hexagonal Mg9Si5 (P63/m), substitutional hafnium on the magnesium site (Hf_Mg) (11-fold site), 1 in 18 by LDA → DOS near E_F (about ±0.4 eV) 0.261 states/eV per atom